| crystal | space group | case | functional | four-phonon scattering rate of heat-carrying phonons normalized to their total rate at 300 K (Boltzmann equation, r2SCAN functional) [%] | r2SCAN BTE mean free path Λ50 at 50% thermal conductivity accumulation at 300 K [nm] |
|---|---|---|---|---|---|
| Mg2MnF6 | P4_2/mnm | temperature: 300 | r²SCAN | 8.8 | 17.0 |